Calculated properties

| Crystal | Symmetry | Case | Method | Result | experiment |
|---|---|---|---|---|---|
| Fe1 Li3 N2 | Ibam, orthorhombic | - | PET-OMat-S (machine-learned potential) | formation energy per atom -0.5 eV/atom | - |
| MgZnSe2 | R3m | - | revPBE | electron band mass 0.14 mₑ | - |
| Te1 Zn1 | F-43m, cubic | +1% biaxial strain in the (111) plane | HSE06 hybrid DFT | calculated minimum vertical band gap 1.696 eV | unstrained Te1 Zn1 (cubic, F-43m): band gap 2.26 eV (300 K) |
| ordered Sn0.125Ge0.625Si0.25 | R3m, rhombohedral | - | GFN1-xTB (tight binding) | cell volume per atom 25 A^3/atom | - |